First-principles data

formula	system	functional	remark	result
InGaZnO4 quenched into the amorphous state at 3 K ps⁻¹	O atom (bonded to 3 In and 1 Ga; 3.30 Å from the defect) at interstitial H (charge -1; as a hydroxyl; nearest metals Ga at 2.4 Å, In at 2.4 Å, Zn at 2.4 Å, In at 2.7 Å and Ga at 3.4 Å)	r²SCAN	such values missed their lab check; a learned potential made the glass; metals trap two of the electrons, and in HSE06 such forms are almost never as stable as charge +1; includes a lasting rearrangement of the glass	quadrupole coupling C_Q of ¹⁷O 3.50 MHz; field-gradient asymmetry η 0.83
amorphous oxide with a metal composition of In:Ga:Zn = 5:1:6	O atom (bonded to 1 In and 3 Zn; 3.57 Å from the defect) at an O vacancy (charge 0; the missing O was bonded to 2 In and 2 Zn; nearest metals In at 1.4 Å, Zn at 2.2 Å, Zn at 2.6 Å, Zn at 2.6 Å and In at 2.7 Å)	r²SCAN	such values missed their lab check; a learned potential made the glass	quadrupole coupling C_Q of ¹⁷O -2.51 MHz; field-gradient asymmetry η 0.65
amorphous oxide with a metal composition of In:Ga:Zn = 3:1:2	O atom (bonded to 4 In at 2.13 to 2.39 Å), undefected host, quenched structure no. 1	LAK on r²SCAN geometries	such values missed their lab check; a learned potential made the glass	quadrupole coupling C_Q of ¹⁷O -2.01 MHz
amorphous oxide with a metal composition of In:Ga:Zn = 10:1:1	O atom (bonded to 3 In; 3.90 Å from the defect) at an O vacancy holding one H (charge +1; as H on metal; the missing O was bonded to 3 In; nearest metals In at 2.0 Å, In at 2.3 Å, In at 2.4 Å, In at 3.1 Å and In at 3.6 Å)	HSE06 on r²SCAN geometries	such values missed their lab check; a learned potential made the glass	quadrupole coupling C_Q of ¹⁷O 5.59 MHz
amorphous In-Ga-Zn oxide (In:Ga:Zn = 3:1:1)	O atom (bonded to 1 In, 1 Ga and 1 Zn; 2.92 Å from the defect) at an O vacancy (charge 0; the missing O was bonded to 3 In; nearest metals In at 1.7 Å, In at 2.0 Å, In at 2.6 Å, Zn at 3.3 Å and In at 3.6 Å)	LAK on r²SCAN geometries	such values missed their lab check; a learned potential made the glass	quadrupole coupling C_Q of ¹⁷O 3.10 MHz
amorphous oxide with a metal composition of In:Ga:Zn = 2:1:1	O atom (bonded to 2 In and 2 Zn; 3.13 Å from the defect) at an O vacancy holding two H (charge 0; as two H on metals; the missing O was bonded to 2 In and 2 Zn; nearest metals Zn at 2.0 Å, In at 2.1 Å, In at 2.2 Å, Zn at 2.5 Å and Zn at 3.4 Å)	r²SCAN	such values missed their lab check; a learned potential made the glass; the sign means little, as η is near 1	quadrupole coupling C_Q of ¹⁷O 2.09 MHz; field-gradient asymmetry η 0.96
amorphous In-Ga-Zn oxide (In:Ga:Zn = 1:3:6)	O atom (bonded to 4 Zn; 3.16 Å from the defect) at an O vacancy holding one H (charge -1; as H on metal; the missing O was bonded to 1 Ga and 3 Zn; nearest metals Ga at 1.8 Å, Zn at 1.9 Å, Zn at 2.2 Å, Zn at 2.6 Å and Zn at 3.3 Å)	LAK on r²SCAN geometries	such values missed their lab check; a learned potential made the glass; metals trap two of the electrons, and in HSE06 such forms are almost never as stable as charge +1; the sign means little, as η is near 1	quadrupole coupling C_Q of ¹⁷O 2.16 MHz
amorphous oxide with a metal composition of In:Ga:Zn = 5:1:3	O atom (bonded to 4 In; 3.45 Å from the defect) at interstitial H (charge +1; as a hydroxyl; nearest metals Zn at 2.4 Å, In at 2.5 Å, In at 2.8 Å, In at 3.0 Å and In at 3.1 Å)	LAK on r²SCAN geometries	such values missed their lab check; a learned potential made the glass; the sign means little, as η is near 1	quadrupole coupling C_Q of ¹⁷O 2.08 MHz
amorphous In-Ga-Zn oxide (In:Ga:Zn = 2:2:1)	O atom (bonded to 2 Ga and 1 Zn; 3.71 Å from the defect) at interstitial H (charge +1; as a hydroxyl; nearest metals Zn at 2.4 Å, In at 2.4 Å, Zn at 2.6 Å, Ga at 2.7 Å and Zn at 2.9 Å)	LAK on r²SCAN geometries	such values missed their lab check; a learned potential made the glass	quadrupole coupling C_Q of ¹⁷O 5.35 MHz